Computed values

formula; symmetry; system; theory; remark; result
stannic oxide (SnO2); P3221, no. 154; -; r2SCAN; -; relative energy (rutile phase = 0) 420.7 meV/atom
La2YAlO6; P3m1, no. 156; -; r2SCAN; doubtful; hole effective mass (harmonic mean over directions) 4.746 m0
NbZr3N4; Cmmm; +2.25% shear strain between [001] and [100]; LAK; -; "electronic density of states near the Fermi level (within about 0.2 eV) 0.392 states/eV per atom; E_strain 4.197 meV/atom; shear component of the stress tensor 4.916 GPa"
cubic calcium titanium oxide; -; -; r2SCAN; without LO-TO splitting; highest-frequency Γ mode without LO–TO splitting 600 1/cm
GeBi2S2Te2; Cm; -; r2SCAN; -; d_avg (Bi site to first-shell neighbours) 2.967 Å
Ti4C3N; R-3m; -1.5% biaxial strain in the (0001) plane; PBE; -; "electronic density of states near the Fermi level (within about 0.2 eV) 0.222 states/eV per atom; E_strain 8.648 meV/atom; mean in-plane stress σ∥ (positive = tensile) -9.158 GPa"
AlIn2GaO6; R3; on the lattice of ScIn2GaO6; PBE; -; calculated Eg^dir 1.407 eV
SnGe; F-43m, no. 216; -; PBE; -; volume per atom 30 Å³ per atom